MnAl2O4 (space group Imma) / r2SCAN meta-GGA / enthalpy of formation: -2.81 eV/atom; vs experiment: MnAl2O4 (cubic, Fd-3m): formation enthalpy -2100.4 kJ/mol (298 K)
CuIn4 (space group Im-3m) / r2SCAN+rVV10 / volume: 23.7 Å³/atom
MgZr2O5 (space group Cmcm) / r2SCAN meta-GGA / enthalpy of formation: -3.51 eV/atom
Zn3Te2Se (space group Imm2) / HSE06 hybrid DFT / calculated Eg^dir: 2.12 eV